Calculated properties

Crystal  Symmetry  System  Theory  Result
HfCoAl5  P4/mmm, tetragonal  neutral Al_Hf defect, 28-atom simulation cell  HSE  average DOS within approximately ±0.4 eV of the Fermi level 0.283 states/eV per atom
Nb5WCN5  Cm, monoclinic  neutral Va_N defect (site 3 of 5), 36-atom simulation cell  r2SCAN+D3(BJ)  average DOS within approximately ±0.4 eV of the Fermi level 0.239 states/eV per atom
Au3Ag  I4/mmm, tetragonal  Li_Au defect (site 1 of 2), 1 in every 24 substituted  r2SCAN+rVV10+SOC  average DOS within approximately ±0.4 eV of the Fermi level 0.279 states/eV per atom
Y3RhIn2Al3  P31m, trigonal  Fe_Al defect, 1 in every 9 substituted  GGA-PBEsol  average DOS within approximately ±0.4 eV of the Fermi level 0.557 states/eV per atom; spin polarization near the Fermi level -9.63 %; net magnetic moment of the simulation cell (spin only) 3.112 μ_B; maximum site-projected spin moment 2.744 μ_B
Y2Sc2O  P4/mmm, tetragonal  -  r2SCAN+rVV10  average DOS within approximately ±0.4 eV of the Fermi level 1.043 states/eV per atom
La2PTe  R3m, rhombohedral  neutral Te_i defect, 28-atom simulation cell  LDA  average DOS within approximately ±0.4 eV of the Fermi level 0.449 states/eV per atom
ScAg5  P4/mmm, tetragonal  Zn_Ag defect (next to 9 Ag and 1 Sc), 1 in every 20 substituted  r2SCAN+SOC  average DOS within approximately ±0.4 eV of the Fermi level 0.410 states/eV per atom
B2 RuAl  -  Pt_Al defect, 1 in every 16 substituted  GGA-PBEsol  average DOS within approximately ±0.4 eV of the Fermi level 0.795 states/eV per atom
PtNi3Si2  P4mm, tetragonal  -  MS2  average DOS within approximately ±0.4 eV of the Fermi level 0.244 states/eV per atom
Ti3Hf2C2N3  Imm2  -  GGA-PBEsol  average DOS within approximately ±0.4 eV of the Fermi level 0.338 states/eV per atom
Ba2Ca4AlPb  P-1, triclinic  -  r²SCAN  average DOS within approximately ±0.4 eV of the Fermi level 0.716 states/eV per atom; enthalpy of mixing ΔH_mix from the Cmcm end members BaCa2Al and BaCa2Pb 1.483 meV atom⁻¹
Ta3Mo2  R-3m  Zr substituting for Ta (next to 7 Mo and 7 Ta), 1 in 21  GGA-PBEsol  average DOS within approximately ±0.4 eV of the Fermi level 0.779 states/eV per atom
Ti4AuSiN2  P-6m2, hexagonal  Ge_Si defect, 1 in every 4 substituted  r²SCAN  average DOS within approximately ±0.4 eV of the Fermi level 0.489 states/eV per atom
Sc4Cu2GaAl  R-3m, rhombohedral  -  r2SCAN+SOC  average DOS within approximately ±0.4 eV of the Fermi level 0.630 states/eV per atom
Hf6BGe2  P31m  neutral Hf vacancy (11-fold site), 27-atom cell  HSE  average DOS within approximately ±0.4 eV of the Fermi level 0.503 states/eV per atom
Ru7B3  P63mc  Cd substituting for Ru (site 1 of 3), 1 in 28  HSE  average DOS within approximately ±0.4 eV of the Fermi level 0.578 states/eV per atom
MgLa2Al  P4/mmm, tetragonal  -  AM05  average DOS within approximately ±0.4 eV of the Fermi level 0.866 states/eV per atom
Cu5SnAs  P4/mmm, tetragonal  -  r2SCAN+SOC  average DOS within approximately ±0.4 eV of the Fermi level 0.262 states/eV per atom
Ni2B  I4/mcm, tetragonal  Rh_Ni defect, 1 in every 16 substituted  r²SCAN  average DOS within approximately ±0.4 eV of the Fermi level 0.635 states/eV per atom
Fe3PtAl4  P4/mmm, tetragonal  -  BEEF-vdW  average DOS within approximately ±0.4 eV of the Fermi level 0.788 states/eV per atom; spin polarization near the Fermi level -37.49 %; maximum site-projected spin moment 0.529 μ_B
Sc4AgZnGa2  R-3m, rhombohedral  Ta_Sc defect (8-fold site), 1 in every 16 substituted  GGA-PBEsol  average DOS within approximately ±0.4 eV of the Fermi level 0.724 states/eV per atom
TaRhCu2  I-4m2, tetragonal  neutral Va_Ta defect, 36-atom simulation cell  GGA-PBEsol  average DOS within approximately ±0.4 eV of the Fermi level 0.437 states/eV per atom
PtAlO4  I4_1md, tetragonal  N_O defect (next to 2 Al and 1 Pt), 1 in every 16 substituted  r2SCAN+D3(BJ)  average DOS within approximately ±0.4 eV of the Fermi level 0.406 states/eV per atom
Sr3BiO6  R-3, rhombohedral  Ba_Sr defect (site 2 of 2), x_Ba = 8.33%  GGA-PBEsol  average DOS within approximately ±0.4 eV of the Fermi level 1.034 states/eV per atom